ordered Zr0.2Ti0.8N (space group Immm) by PET-MAD-S 1.6 (machine-learned potential) → minimum optical phonon frequency ω_min at the Γ point (imaginary modes negative) 153.1 cm^-1